HSE06 hybrid DFT gives Au substituting for Zn (Au_Zn) in ZnCdSi2As4 (space group I-4) (substitution level 1/8) a calculated widest band gap in the vicinity of the Fermi level of 1.000 eV and a max. atomic spin moment m_s of 0.144 Bohr magnetons.